Computed values

| compound | space group | method | SOC-induced valence-band spin splitting [meV] | spin-splitting parameter α of the valence band [eV Å] | CB spin splitting [meV] | conduction band spin splitting parameter αc [eV Å] |
|---|---|---|---|---|---|---|
| ordered BaTe0.25Se0.75 | I4/mmm | r2SCAN + SOC | 0.00 | 0.00 | 0.00 | 0.00 |